DFT results

Ta2WCo9, (0001) film, about 12 Å thick ({111} on the underlying cubic axes), with Ir for the outermost Co | GGA-PBEsol | average DOS within approximately ±0.2 eV of the Fermi level: 0.872 states/eV per atom
Sc$_8$Ta(001) slab (I4/mmm, #139), 9.0 Å slab | r2SCAN meta-GGA | average DOS within approximately ±0.2 eV of the Fermi level: 1.474 states/eV per atom
La$_2$AsSe (P4/mmm, #123) | GGA-PBEsol | average DOS within approximately ±0.2 eV of the Fermi level: 0.389 states/eV per atom | average Fermi velocity: 6.459 10⁵ m/s | VRH shear modulus G: 41.73 GPa | modulus of elasticity (Hill average): 105.7 GPa | C$_{11}$: 127.9 GPa | C$_{12}$: 76.27 GPa
Rh4Pt5Zn (P4/mmm), (110) surface, 7.7 Å film | DFT-LDA | average DOS within approximately ±0.2 eV of the Fermi level: 1.592 states/eV per atom
CePtBi (F-43m) | MS1 | average DOS within approximately ±0.2 eV of the Fermi level: 0.323 states/eV per atom | average Fermi velocity: 0.974 10⁵ m/s | spin polarization near the Fermi level: 94.74 % | maximum spin magnetic moment on a single atom: 0.856 Bohr magnetons
ZrPt$_2$Se$_4$Te$_2$ (Cm, #8), free-standing 2D crystal, 2-layer stack | DFT-LDA | average DOS within approximately ±0.2 eV of the Fermi level: 0.210 states/eV per atom
Sc$_6$Ru$_5$Ge(001) slab (Immm, #71), 13.5 Å slab | r2SCAN meta-GGA (remark: doubtful) | average DOS within approximately ±0.2 eV of the Fermi level: 0.629 states/eV per atom
Y$_3$C(010) slab (Immm, #71), 7.4 Å slab | HSE06 hybrid DFT | average DOS within approximately ±0.2 eV of the Fermi level: 0.561 states/eV per atom